Simulation summary

Within hybrid DFT (HSE06), the O_C–S_C complex in 4H-SiC (lowest-energy configuration for each charge state) (remark: a charge isn't stable at this strain; not checked against measurements) is found to have a change in defect formation energy at +2% biaxial strain in the (001) plane for charge state +1, with the Fermi level at the VBM of -571 meV. Within hybrid DFT (HSE06), the C_O–C_O complex in alpha-Al2O3 (lowest-energy configuration for each charge state) (remark: the supercell may bias an open shell's anisotropy; it may have changed its form; not checked against measurements) is found to have a change in defect formation energy at +2% biaxial strain in the (001) plane for charge state +1, with the Fermi level at the VBM of -421 meV. Zr on La's site next to a vacancy of O in hexagonal La2O3 (P-3m1) (in its lowest form at each charge) was studied in hybrid DFT (HSE06) (remark: the supercell may bias an open shell's anisotropy; a charge isn't stable at this strain; not checked against measurements), where its change in defect formation energy at +2% biaxial strain in the (001) plane for charge state +2, with the Fermi level at the VBM equals 414 meV.